DFT results

formula & symmetry & system & method & remark & energy of substitution [eV] \\
\hline
Co2NiSi6 & P-3m1 & Ge dopant on a Si site (next to 4 Co), site fraction 1/24 & SevenNet-l3i5 (machine-learned potential) & - & 0.68 \\
NbMo3S8 & Pmm2 & Sb dopant on a S site (site 1 of 4), site fraction 1/16 & DFT (LDA) & doubtful: it includes the strain energy of another functional's geometry & 2.49 \\
Al2AsSb & P2 & Sn substituting for Al (site 2 of 2), 1 in 12 & SCAN & doubtful: it includes the strain energy of another functional's geometry & 1.56 \\
In2AlAsSb2 & P3m1 & Sn dopant on an Al site, site fraction 1/4 & DFT (r2SCAN) & - & 0.70 \\
Li3Ag3Sn2 & Pmm2 & In dopant on a Sn site (site 1 of 2), site fraction 1/8 & DFT-PBE & - & 0.22 \\
HfTiN2 & P4/mmm & Se substituting for N (next to 2 Hf and 4 Ti), 1 in 16 & SevenNet-0 (machine-learned potential) & - & 3.77 \\
rhombohedral KNbO3 & - & W dopant on a Nb site, site fraction 1/7 & DFT (r2SCAN) & doubtful: it includes the strain energy of another functional's geometry & 1.85 \\
CaCuP & P63/mmc & Mg dopant on a Cu site, site fraction 1/8 & optB88-vdW & doubtful: it includes the strain energy of another functional's geometry & 0.97 \\
MoAlB & C2/c & Zn dopant on an Al site, site fraction 1/10 & DFT (r2SCAN) & doubtful: it includes the strain energy of another functional's geometry & 0.49 \\
LaRuSi & P4/nmm & Sb dopant on a Si site, site fraction 1/8 & DFT (r2SCAN) & - & 0.28 \\
ordered Ge0.375Si0.625 & Pm & Sb dopant on a Ge site (site 2 of 3), site fraction 1/12 & DFT-PBEsol & doubtful & 0.78 \\
MnP-type PtSi & - & As dopant on a Si site, site fraction 1/16 & DFT-PBEsol & - & 1.27 \\
L12 PtAu3 & - & Ni dopant on a Pt site, site fraction 1/8 & PET-OMat-S (machine-learned potential) & - & 0.28 \\
ordered Hf0.25Zr0.75O2 & Pmm2 & vanadium dopant on a Zr site (site 2 of 2), site fraction 1/12 & DFT (r2SCAN) & doubtful: it includes the strain energy of another functional's geometry & 3.83 \\
Nb2TaCN2 & I4mm & P dopant on a N site (next to 2 Nb and 4 Ta), site fraction 1/10 & MACE-MPA-0 (machine-learned potential) & - & 1.18 \\
YB2C2 & P4/mbm & Ta substituting for Y, 1 in 8 & PET-OMAD-S (machine-learned potential) & - & 3.66 \\
wurtzite BP & P63mc & Te dopant on a P site, site fraction 1/18 & PBE+D3(BJ) & doubtful: it includes the strain energy of another functional's geometry & 3.75 \\
ordered Cd0.25Zn0.75O & P3m1 & Cu dopant on a Zn site (site 2 of 3), site fraction 1/12 & DFT-PBEsol & - & 2.56 \\
ZrSSe & P3m1 & I dopant on a Se site, site fraction 1/9 & DFT (LDA) & doubtful: it includes the strain energy of another functional's geometry & -0.23 \\
Ga5AlN6 & P3m1 & Pb dopant on a Ga site (site 5 of 5), site fraction 1/20 & DFT-PBEsol & doubtful: it includes the strain energy of another functional's geometry & 4.13 \\
wurtzite InN & P63mc & Zr dopant on an In site, site fraction 1/18 & DFT-PBE & doubtful: it includes the strain energy of another functional's geometry & -3.52 \\
ZrTi2N3 & I4/mmm & vanadium dopant on a Ti site, site fraction 1/10 & PET-OMat-S (machine-learned potential) & - & 1.55 \\
In4GaAlP6 & Pm & As dopant on a P site (next to 2 Ga and 2 In), site fraction 1/12 & DFT-PBE & - & 0.04 \\
Rh2Bi & Fm-3m & Pb dopant on a Bi site, site fraction 1/8 & rev-vdW-DF2 & doubtful: it includes the strain energy of another functional's geometry & 0.53 \\
stishovite (SiO2) & - & F dopant on an O site, site fraction 1/16 & SevenNet-0 (machine-learned potential) & - & 1.51 \\
antiperovskite La3AlC & - & Sn dopant on an Al site, site fraction 1/8 & DFT (r2SCAN) & doubtful: it includes the strain energy of another functional's geometry & -1.77 \\
InNbSe2Te2 & P2/m & S dopant on a Te site, site fraction 1/8 & PBE+D3(BJ) & - & -0.69 \\
ZnGa2O4 & I41/amd & Al dopant on a Zn site, site fraction 1/4 & DFT-PBE & doubtful: it includes the strain energy of another functional's geometry & -1.54 \\
ordered Sc0.75In0.25N & Pmmm & Cd dopant on an In site, site fraction 1/4 & MS2 & doubtful: it includes the strain energy of another functional's geometry & 1.84 \\
TiCuAl4 & I4/mmm & Zn dopant on a Cu site, site fraction 1/4 & MACE-MPA-0 (machine-learned potential) & - & 0.10 \\
NbWS3Se & P3m1 & Mo dopant on a Nb site, site fraction 1/4 & PW91 & doubtful: it includes the strain energy of another functional's geometry & 0.45 \\
WMoGeSi3 & P4mm & Nb dopant on a Mo site, site fraction 1/4 & DFT (LDA) & - & 0.00 \\